Calculated properties

| Crystal | Space group | Theory | Computed smallest direct gap [eV] |
|---|---|---|---|
| Bi₂Pb₃Te₆ | R-3m | HSE06 | 0.99 |